Compound	Symmetry	Case	Theory	Average volume per atom [A^3/atom]
Rh3P3I5Br	P31m, No. 157	-	vdW-DF2	28.6
Hf3Te2	I4/mmm, No. 139	under uniaxial strain of +3% in the [100] direction	r2SCAN+D3(BJ)	24.9